Formula & Space group & System & Functional & Volume [Å³ per atom] \\
\hline
Mg2CdY3Cu3 & Amm2 & -1.5% biaxial strain in the (001) plane & r2SCAN+D3(BJ)-ATM & 20.4 \\
ZnPb2S2Se & Cmc2_1 & -1.5% biaxial strain in the (001) plane & r2SCAN & 28.4 \\
Zn2KCsP2 & P-3m1 & - & PBEsol & 25.6 \\
Y2C3N6 & C2/m & +2.4% biaxial strain in the (001) plane & PET-OMat-S (machine-learned potential) & 13.5 \\